DFT results

rhombohedral K2PbSeSO8 [R3m] was studied in MACE-MPA-0 (machine-learned potential) (remark: doubtful: the cell and its end members may not have kept one structure), where its mixing energy relative to K2PbS2O8 and K2PbSe2O8 in the R-3m structure equals 6.163 meV atom⁻¹.